Simulation summary

β-Si3N4(0001) with 6.0 NH2 and 6.0 NH per nm², band of the symmetric N-C stretch of CH3 bonded to N (mixed with the rock of CH3 bonded to N; 2 modes per cell) at the reacting site after the step N-H* + HfCp(NMe2)3 → N-Hf(C5H5)(NMe2)2* + HNMe2, 1.5 nm² cell
functional: r²SCAN+rVV10
remark: such values missed their lab check in r2SCAN+rVV10; the product may have lower forms
intensity-weighted mean harmonic frequency: 968 cm-1
harmonic band position after H → D exchange: 836 cm-1